Simulation summary

| Formula | Space group | System | Functional | Remark | Result |
|---|---|---|---|---|---|
| silver chromium thiophosphate | P2/c | (010) surface, top layer Ag, then 2 S, from the bulk band edges | r²SCAN+rVV10 | - | E_vac − E_VBM 5.8 eV |
| AgCu3O2 | R-3m | H interstitial, under the most favorable growth conditions for the defect | r²SCAN with HSE06 band edges | - | defect formation energy with EF halfway between the VBM and CBM 1.33 eV |
| Li2MgBr4 | Cmmm | Br vacancy, site 4g at 0.26 0 0, in the growth that favours it most | r²SCAN with HSE06 band edges | - | ΔEf(q = +1) with the Fermi energy at the VBM -2.89 eV; ΔEf(q = 0) with the Fermi energy at the VBM 1.59 eV; ΔEf(q = -1) with the Fermi energy at the VBM 6.17 eV; ΔEf(q = -2) with the Fermi energy at the VBM 12.37 eV; ΔEf(q = -3) with the Fermi energy at the VBM 18.53 eV |
| monoclinic HfO2 | P21/c | Nb on Hf's site next to Si on Hf's site | HSE06 hybrid DFT | shallow levels aren't counted | maximum stable charge 2 e; lower limit of the stable charge-state range -3 e |
| K7BaY2B15O30 | R32 | F substituting for O, at (0.04, 0.15, 0.63), Wyckoff 18f | HSE06 hybrid DFT | - | ε(+/0) − Ev 5.23 eV; Ec − ε(+/0) 0.94 eV; ε(0/−) − Ev 5.58 eV; Ec − ε(0/−) 0.60 eV |
| CsTaB2O6 | Pmn21 | F substituting for O, 2a site, fractional coordinates 0, 0.04, 0.38, growth limit where the defect forms most readily | r²SCAN with HSE06 band edges | further charges may be stable | ΔEf(q = +1) with the Fermi energy at the VBM -3.95 eV; ΔEf(q = 0) with the Fermi energy at the VBM 0.36 eV |
| Mg2SnGeN4 | Pmn21 | N-site vacancy, 2a site at (0, 0.36, 0.11) | r²SCAN with HSE06 band edges | - | free-to-bound emission linewidth at 300 K (hole capture in charge state 0) 0.45 eV |
| AgZnInTe3 | Cm | Sn substituting for In | HSE06 hybrid DFT | - | ε(+/0) − Ev 0.76 eV; Ec − ε(+/0) 0.26 eV; ε(0/−) − Ev 0.96 eV; Ec − ε(0/−) 0.06 eV |
| GeIrSe | P21 | F substituting for Se, 2a site at (0.34, 0.26, 0.94) | HSE06 hybrid DFT | - | ε(+/0) − Ev 0.53 eV; Ec − ε(+/0) 0.82 eV; ε(0/−) − Ev 0.63 eV; Ec − ε(0/−) 0.72 eV |
| ScInS2 | R-3m | Pm on In's site, in the growth that favours it most | r²SCAN with HSE06 band edges | further charges may be stable | ΔEf(q = +2) with the Fermi energy at the VBM 0.46 eV; ΔEf(q = +1) with the Fermi energy at the VBM 1.28 eV; ΔEf(q = 0) with the Fermi energy at the VBM 2.11 eV |
| PuHI2 | R3m | - | r²SCAN+rVV10 | - | vertical distance between the top and bottom atoms of a layer 4.30 Å; monolayer strain on release from the crystal 0.0 %; interlayer distance in the bulk crystal 7.75 Å; shortest distance between atoms in adjacent layers 4.17 Å |
| U2N2Se | P-3m1 | (01-11) surface, top layer N, then U | r2SCAN meta-GGA | - | surface energy 0.8 J m⁻² |
| Mg3Pd4Ga | I4/mmm | (001) surface, ending in half a plane of Mg over 2 Pd | r2SCAN meta-GGA | - | work function Φ 3.0 eV |
| chalcopyrite Ga2AsP | I-42d | C on As's site, in the growth that favours it most | r²SCAN with HSE06 band edges | - | defect formation energy with EF halfway between the VBM and CBM 1.31 eV |
| InAlN2 | Pna21 | C substituting for N, 4a site at (0.1, 0.15, 0.41) | HSE06 hybrid DFT | further charges may be stable | ε(3+/+) − Ev 0.54 eV; Ec − ε(3+/+) 2.24 eV; ε(+/0) − Ev 0.68 eV; Ec − ε(+/0) 2.10 eV; ε(0/−) − Ev 1.31 eV; Ec − ε(0/−) 1.47 eV |
| Sr2InTaO6 | P21/c | (010) surface, ending in O over O and SrO | r2SCAN meta-GGA | - | surface energy 1.4 J m⁻² |